DFT results

[HISS] Pd5Ti3 [P4/mmm], (001)-plane biaxial strain: -1.5%: volume = 15.0 Å³ per atom